| formula | symmetry | method | result |
|---|---|---|---|
| TlZnSnCl$_{5}$ | C2/c, monoclinic | r2SCAN+rVV10 | nearest-neighbour bond length d(Zn–Cl) 2.27 Å; nearest-neighbour bond length d(Sn–Cl) 2.71 Å; nearest-neighbour bond length d(Tl–Cl) 3.04 Å |
| C$_{17}$H$_{15}$NO$_{4}$ | P$\bar{1}$, triclinic | r2SCAN+rVV10 | mean Bader atomic volume of carbon 9.4 Å³; mean Bader atomic volume of hydrogen 6.3 Å³; mean Bader atomic volume of oxygen 15.2 Å³; mean Bader atomic volume of nitrogen 12.9 Å³ |
| C$_{10}$H$_{8}$Br$_{2}$Fe | P2$_{1}$, monoclinic | r2SCAN+rVV10 | bandgap pressure coefficient α$_{P}$ 6.6 meV/GPa; calculated band gap volume deformation potential -0.08 eV; calculated volume deformation potential of the minimum direct band gap -0.28 eV; hydrostatic bulk modulus 11.5 GPa |
| Sc$_{8}$As$_{3}$Te$_{4}$S | R$\bar{3}$m, rhombohedral | r2SCAN | dip position in the reflection spectrum 470 nm; reflectance at the local minimum of the reflection spectrum 29 % |